First-principles data

| Compound | Symmetry | Method | Result |
|---|---|---|---|
| KCuC2 | P4/mmm | HSE06 | computed VBM–CBM gap 3.03 eV |
| YZnGa | P63/mmc | PBEsol | E_f -0.61 eV per atom |